Simulation summary

crystal & space group & case & functional & remark & result \\
\hline
Sn$_2$PbSrO$_6$ & I-42m, tetragonal & - & SCAN & - & m$_h$* (harmonic average over directions) 1.565 mₑ \\
Zr$_2$PbBaO$_6$ & Cm, monoclinic & under biaxial strain of -2.25% in the (100) plane, other dimensions fixed & DFT-PBEsol & doubtful & m$_h$* (harmonic average over directions) 1.590 mₑ; E(ε) − E(0) 17.93 meV/atom \\
SnSi$_5$ & Imm2, orthorhombic & - & DFT-r2SCAN & - & m$_h$* (harmonic average over directions) 0.195 mₑ \\
ordered CaZr$_{0.5}$Ti$_{0.5}$O$_2$S & I4mm, tetragonal & - & DFT-r2SCAN & doubtful & m$_h$* (harmonic average over directions) 1.019 mₑ \\
ordered MgS$_{0.4}$Se$_{0.4}$Te$_{0.2}$ & I4mm, tetragonal & - & DFT-PBEsol & - & m$_h$* (harmonic average over directions) 0.458 mₑ \\
Sn$_2$PbMgO$_6$ & R3, rhombohedral & - & mBJ & - & m$_h$* (harmonic average over directions) 2.286 mₑ \\
AlScGa$_4$N$_6$ & Cm, monoclinic & under uniaxial strain of -3.6% in the [001] direction, other dimensions fixed & DFT-r2SCAN & - & m$_h$* (harmonic average over directions) 0.725 mₑ; σ$_{uniaxial}$ (tensile > 0) -11.40 GPa \\
AlCsSiO$_4$ & P6$_3$, hexagonal & - & DFT-PBE & doubtful & m$_h$* (harmonic average over directions) 1.764 mₑ \\